When SrCaMgP2 (Cmc2_1, no. 36) is calculated with G₀W₀@r2SCAN (with r2SCAN's spin-orbit coupling added), the calculated spin-orbit-corrected G0W0 minimum direct gap is 2.50 eV and the calculated minimum direct gap minus fundamental gap from G0W0 with spin-orbit coupling is 0.28 eV.
When SbAsSe3 (Pnma, no. 62) is calculated with G₀W₀@r2SCAN (with r2SCAN's spin-orbit coupling added), the calculated spin-orbit-corrected G0W0 minimum direct gap is 0.98 eV and the calculated minimum direct gap minus fundamental gap from G0W0 with spin-orbit coupling is 0.01 eV.
When lithium magnesium orthosilicate (Li2MgSiO4) (Pc, no. 7) is calculated with G₀W₀@r2SCAN, the calculated spin-orbit-corrected G0W0 minimum direct gap is 8.80 eV and the calculated minimum direct gap minus fundamental gap from G0W0 with spin-orbit coupling is 0.16 eV.
We ran G₀W₀@r2SCAN (with r2SCAN's spin-orbit coupling added) on HgBe2Te3 (Cc, no. 9) and found that its calculated spin-orbit-corrected G0W0 minimum direct gap is 2.33 eV and its calculated minimum direct gap minus fundamental gap from G0W0 with spin-orbit coupling is 0.17 eV.
When Ag2GaAlO4 (P-3m1, no. 164) is calculated with G₀W₀@r2SCAN (with r2SCAN's spin-orbit coupling added), the calculated spin-orbit-corrected G0W0 minimum direct gap is 4.00 eV and the calculated minimum direct gap minus fundamental gap from G0W0 with spin-orbit coupling is 1.52 eV.
We ran G₀W₀@r2SCAN (with r2SCAN's spin-orbit coupling added) on realgar (tetraarsenic tetrasulfide) and found that its calculated spin-orbit-corrected G0W0 minimum direct gap is 2.96 eV and its calculated minimum direct gap minus fundamental gap from G0W0 with spin-orbit coupling is 0.00 eV.
We ran G₀W₀@r2SCAN (with r2SCAN's spin-orbit coupling added) on MgMoN2 (P63/mmc) and found that its calculated spin-orbit-corrected G0W0 minimum direct gap is 2.18 eV and its calculated minimum direct gap minus fundamental gap from G0W0 with spin-orbit coupling is 0.90 eV.
We ran G₀W₀@r2SCAN (with r2SCAN's spin-orbit coupling added) on PbZrO4 (P2/c, no. 13) and found that its calculated spin-orbit-corrected G0W0 minimum direct gap is 3.54 eV and its calculated minimum direct gap minus fundamental gap from G0W0 with spin-orbit coupling is 0.14 eV.